{"compound": "SrAgAl₂Si", "space_group": "Imm2, #44", "method": "DFT-r2SCAN", "heat of formation [eV per atom]": -0.34}
{"compound": "RhCu₈", "space_group": "I4/mmm, #139", "method": "r2SCAN+D3(BJ)-ATM", "heat of formation [eV per atom]": 0.01}
{"compound": "TiTa₂NbC₄", "space_group": "I4̄m2, #119", "method": "rev-vdW-DF2", "remark": "doubtful: it includes the strain energy of another functional's geometry", "heat of formation [eV per atom]": -0.82}
{"compound": "Ca4As7P", "space_group": "Cm", "method": "DFT-HSE06", "remark": "doubtful: it includes the strain energy of another functional's geometry", "heat of formation [eV per atom]": -0.80}
{"compound": "Ba₂PtCuZn₆", "space_group": "R3̄m, #166", "method": "DFT-r2SCAN", "heat of formation [eV per atom]": -0.34}
{"compound": "V₂Pt₃Pd", "space_group": "Cmmm, #65", "method": "DFT-PBEsol", "heat of formation [eV per atom]": -0.45}
{"compound": "Ta4Ir5Zn", "space_group": "P4/mmm", "method": "DFT-PBEsol", "heat of formation [eV per atom]": -0.52}
{"compound": "ScInAl₂N₄", "space_group": "C2/m, #12", "method": "DFT-PBEsol", "heat of formation [eV per atom]": -1.04}
{"compound": "Sn₃GeSi₉C", "space_group": "Cm, #8", "method": "DFT-PBEsol", "heat of formation [eV per atom]": 0.20}
{"compound": "Sc2ZrNi4Si4", "space_group": "Immm", "method": "MACE-MPA-0 (machine-learned potential)", "heat of formation [eV per atom]": -0.86}
{"compound": "Ti₅V₃N₂", "space_group": "I4/mmm, #139", "method": "DFT-HSE06", "heat of formation [eV per atom]": -0.74}
{"compound": "SrRhO₆At", "space_group": "P312, #149", "method": "DFT-PBEsol", "heat of formation [eV per atom]": -1.30}